First-principles data

the reaction RhO(Cp)* → Rh(Cp)* + O* on Rh(100) was studied in harmonic transition-state theory on RPBE//rev-vdW-DF2 (remark: a bond is so stretched that an adsorbate may be little more than its pieces; the barrier may be far too high, as the path may not begin at the reactant's lowest pose), where its 200 °C forward rate constant, log10(k/s⁻¹) equals 4.0, its 300 °C forward rate constant, log10(k/s⁻¹) equals 5.5 and its 400 °C forward rate constant, log10(k/s⁻¹) equals 6.5. the reaction Si2H6* → 2 SiH3* on Ru(0001) precovered with 5.9 Cl per nm² (1.02 nm² cell) was studied in harmonic transition-state theory on optB88-vdW//rev-vdW-DF2 (remark: the same calculation in rev-vdW-DF2 missed its lab check on clean surfaces' barriers; an adsorbate has partly split; it may split as it lands; the barrier may be too low, as DFT didn't follow the whole path), where its 200 °C forward rate constant, log10(k/s⁻¹) equals 8.0, its 300 °C forward rate constant, log10(k/s⁻¹) equals 8.8 and its 400 °C forward rate constant, log10(k/s⁻¹) equals 9.4.